HfZrBr3Cl3 (P31m), at 1.5 GPa by PBE+D3(BJ) (remark: doubtful: the average over energy may be far from the value at the Fermi level itself, and can even change the other way) -> density of states within about 0.2 eV of the Fermi level 0.306 states/eV per atom
Cu2AgSb (F-43m), under an applied pressure of 2 GPa by PET-MAD-S 1.6 (machine-learned potential) (remark: without LO-TO splitting) -> highest zone-center phonon frequency 133 cm-1